| Compound | System | Method | Remark | Result |
|---|---|---|---|---|
| bond scission of adsorbed Ti(C2H4)Br3 that gives TiBr3* and C2H4* on the Al-terminated (110) surface of Al3Ti | - | optB88-vdW//rev-vdW-DF2 | this method puts whole depositions too far uphill; the program warned about an electronic state | surface reaction energy ΔE, each adsorbate in its own cell 0.39 eV |
| a-SiO2 (4.1 OH/nm²) | reaction O-H* + Mo(NtBu)2(NMe2)2 → O-Mo(NtBu)2(NMe2)* + HNMe2 (Mo(NtBu)2(NMe2)2 = bis(tert-butylimido)bis(dimethylamido)molybdenum) at a full inhibitor layer of butylphosphonic acid (bound by BuPO3H2 + OH* → PC4H10O3* + H2O; 3.4 per nm²), less one molecule per cell,, 1.45 nm² cell | rev-vdW-DF2//r2SCAN+rVV10 | not checked against measurements; one patch of a glass that a learned potential made; the slab has a lower form | energy change of reaction from isolated reactants to adsorbed products 0.11 eV; ΔE_rxn (separated reactants → separated products) 1.17 eV |
| elementary step cyclo[C(C(CH2)2)CCHC(CH3)CHCH]* -> cyclo[C(C(CH)(CH2))CCHC(CH3)CHCH]* + H* on the Ru(10-15) surface | - | rev-vdW-DF2 | not checked against measurements | surface reaction energy ΔE, each adsorbate in its own cell -0.37 eV |
| the reaction P(CH3)3* → P(CH3)2* + CH3* on Cu(111) | - | RPBE//rev-vdW-DF2 | not checked against measurements | surface reaction energy ΔE, each adsorbate in its own cell 1.01 eV |
| bare Mo(110) | reaction MoCp2H2 → MoH(C5H5)2* + H* (MoCp2H2 = bis(cyclopentadienyl)dihydridomolybdenum) at a full inhibitor layer of acetic acid (bound by AcOH → C2H3O* + O* + ½ H2; 3.9 per nm²), 1.54 nm² cell | optB88-vdW//r2SCAN+rVV10 | not checked against measurements; a spectator ligand has slipped on or left its metal | energy change of reaction from isolated reactants to adsorbed products -0.52 eV |
| fluorinated α-Al2O3(0001) with 15.3 F/nm² | ligand transfer F* + BCl3 → Cl* + BFCl2, which hands Cl to a top Al atom (originally bonded to 3 O and 3 F; already with 2 Cl in place of as many F), 1.37 nm² cell | ωB97M-V//r2SCAN+rVV10 | not checked against measurements; a surface atom is also pulled from its site; the product has a lower form | ΔE_rxn (separated reactants → separated products) 1.25 eV; E_des of the gaseous product 0.12 eV |
| reaction Ti(CH3CH(CH3)OH)N* → TiN* + CH3CH(CH3)OH* on N/Ti-terminated TiN(100) | - | rev-vdW-DF2 | this method puts whole depositions too far uphill | surface reaction energy ΔE, each adsorbate in its own cell 0.44 eV |
| HCOOH* → CHOH* + O* on W(110) | - | optB88-vdW//rev-vdW-DF2 | not checked against measurements | surface reaction energy ΔE, each adsorbate in its own cell -1.18 eV |